| formula | space group | theory | formation energy [eV atom⁻¹] |
|---|---|---|---|
| Li2RuGe (lithium ruthenium germanide) | F-43m | GGA-PBEsol | -0.25 |